formula & symmetry & theory & O K-edge XLD [Mb] & Bethe-Salpeter exciton binding energy E$_b$ of the first O 1s absorption peak [eV] \\
\hline
YCuW2O8 & P2/c & BSE on r2SCAN & 1.49 & 1.1 \\
keatite (silicon(IV) oxide) & P4$_3$2$_1$2 & BSE on r2SCAN & 0.411 & -0.7 \\
BrO$_4$Pr$_3$ & Cmcm & BSE on r2SCAN & 1.70 & 0.5 \\
K2SnO3 & Pnma & BSE on r2SCAN & 4.05 & 0.6 \\
monoclinic zirconium(IV) molybdate & C2/c & BSE on r2SCAN & 2.19 & 1.8 \\
CdO$_{11}$P$_4$ & P$\bar{1}$ & BSE on r2SCAN & 3.67 & 0.8 \\
ZnHPO$_4$·H$_2$O & P1 & BSE on r2SCAN & 1.88 & -1.1 \\
Sc2MoO6 & P321 & BSE on r2SCAN & 0.38 & 1.6 \\
CuNaO & I4/mmm & BSE on r2SCAN & 1.42 & 0.5 \\
triclinic BaSrCeBiO₆ & P1̄ & BSE on r2SCAN & 4.46 & 1.4 \\
AlO$_6$Sc$_3$ & R$\bar{3}$ & BSE on r2SCAN & 1.43 & 1.1 \\
Ba5Ta4O15 & P-3m1 & BSE on r2SCAN & 1.78 & 0.8 \\
O$_8$SiZr$_3$ & I$\bar{4}$2m & BSE on r2SCAN & 0.56 & 1.0 \\
pyroxene-type BiGaO$_3$ & - & BSE on r2SCAN & 1.64 & -0.8 \\
sinoite (disilicon dinitride oxide) & - & BSE on r2SCAN & 3.56 & 0.5 \\
AcO$_4$Ta & Cmc2$_1$ & BSE on r2SCAN & 3.16 & 0.4 \\
Bi$_2$O$_6$Sr & P$\bar{3}$1m & BSE on r2SCAN & 1.71 & 0.6 \\
Ca$_3$HgO$_4$ & Pmmn & BSE on r2SCAN & 2.14 & 0.4 \\
Bi2WO6 & Aea2 & BSE on r2SCAN & 1.23 & 0.4 \\
Ga$_3$O$_7$SrY & Cmm2 & BSE on r2SCAN & 2.25 & 1.1 \\
AlBa$_2$NdO$_5$ & P2$_1$ & BSE on r2SCAN & 1.78 & 0.4 \\
BaO$_3$Zn$_2$ & Cmc2$_1$ & BSE on r2SCAN & 0.97 & -1.2 \\
B$_3$Ca$_5$FO$_9$ & Cm & BSE on r2SCAN & 3.06 & 1.3 \\
KNbO$_3$ (potassium metaniobate) & Amm2 & BSE on r2SCAN & 1.58 & 0.7 \\